First-principles data

compound  space group  functional  result
C$_9$H$_{14}$N$_2$O$_6$  P2$_1$, #4  r²SCAN+rVV10  E$_f$ -0.50 eV per atom
BaMo$_2$NiO$_8$  R$\bar{3}$, #148  r²SCAN+U  atomic volume 14.2 Å^3/atom